PBEsol on HSE06 geometries run on bixbyite In2O3, substitutional Cd impurity at the In site (Cd_In), charge 0, spin 1/2, on the In site with 6 O at a mean 2.19 Å, about C2 symmetry, nucleus: In with 6 O at 2.13 to 2.24 Å, 2.24 Å from the atom with the most spin, mean of 2 alike (remark: the sign means little, as η is near 1) finished: quadrupole coupling eQVzz/h of ¹¹⁵In = 98.3 MHz